First-principles data

Q: What does DD-RSH-CAM give for Hf on As's site in monoclinic As2Se3 in P21/c (on the 4e site with 3 Se neighbours at a mean 2.42 Å) (remark: spin-orbit coupling matters here, and is left out; less sure for a partly filled d or f shell; a charge may not be stable; this method missed its lab check)?
A: The E(2−/3−) - E_VBM is 1.94 eV and the E_CBM - E(2−/3−) is 0.25 eV.

Q: What does PBEsol ΔSCF on r2SCAN+rVV10 geometries give for a surface Ti atom (bonded to 5 N, and to Cl of the adsorbate; 0.1 Å above the adsorbate-free surface's top heavy atom; one of 2 alike) beside the adsorbed product of the step MoO2Cl* → MoO2* + Cl* (earlier: MoO2Cl2 dissociates at its bond to Cl) on clean TiN(100) slab (adsorbate coverage of 0.86 per nm²) (remark: its lab check passed, but had no case like this; its calibration, in a metal, may not carry over; the product may have lower forms)?
A: The Fermi-referenced Ti 2p3/2 XPS binding energy calibrated to a single measured peak is 455.28 eV.

Task: estimate the r²SCAN result for the Σ57 (445)[1-10] symmetric tilt grain boundary in CsCl-type RuAl (remark: not checked against measurements).
Answer: separation work 4.11 J/m²

Task: estimate the harmonic transition-state theory on rev-vdW-DF2 result for the reaction Mo(C6H6)(CO)3* + O* → Mo(cyclo[CCHCHCHCHCH])(CO)3* + OH* on Mo(110) (remark: this method missed its lab check on barriers).
Answer: log10(kf/s⁻¹) at 200 °C, per site at unit coverages -9.6, log10(kf/s⁻¹) at 300 °C, per site at unit coverages -5.4, log10(kf/s⁻¹) at 400 °C, per site at unit coverages -2.4 and log10 kb (s⁻¹ per site, unit coverages) at 300 °C 0.5